LaWB$_{4}$ (Pbam, orthorhombic), temperature: 300
functional: HSE
phonon thermal conductivity along c at 300 K from Boltzmann transport calculations with the HSE06 hybrid functional: 54.18 W/m·K

WB6O12 (R-3), temperature: 300
functional: HSE
phonon thermal conductivity along c at 300 K from Boltzmann transport calculations with the HSE06 hybrid functional: 2.06 W/m·K

Cs$_{2}$Zn$_{3}$Te$_{4}$ (Ibam, orthorhombic), temperature: 300
functional: HSE
phonon thermal conductivity along c at 300 K from Boltzmann transport calculations with the HSE06 hybrid functional: 0.35 W/m·K

LaGaTeO$_{6}$ (P312, trigonal), temperature: 300
functional: HSE
phonon thermal conductivity along c at 300 K from Boltzmann transport calculations with the HSE06 hybrid functional: 6.58 W/m·K